According to ωB97M-V/SMD//B3LYP-D4, the aqueous cleavage of the Si-O bond of SiH2(SiH3)-OH (a cluster model of silicon) by F⁻ (extra explicit waters: 3, etchant: 1 M, mechanism: associative) (remark: this method missed its lab check) has a ΔG(separated reactants → reactant complex) at 25 °C of 19.9 kJ mol⁻¹, a free energy of the adduct intermediate relative to the isolated reactants at 25 °C of 30.0 kJ mol⁻¹ and a Gibbs free energy of the product complex relative to the separated reactants at 25 °C of 31.3 kJ mol⁻¹.
At the HSE06 level, a Cl-on-O substitution in bixbyite Sc₂O₃ shows a shortest Cl–Sc separation, defect charge +1 of 2.36 angstrom, a magnitude of the Cl displacement from its lattice site for defect charge +1 of 0.28 angstrom, a shortest Cl–Sc separation, defect charge 0 of 2.36 angstrom, a magnitude of the Cl displacement from its lattice site for defect charge 0 of 0.30 angstrom, a shortest Cl–Sc separation, defect charge -1 of 2.37 angstrom and a magnitude of the Cl displacement from its lattice site for defect charge -1 of 0.28 angstrom.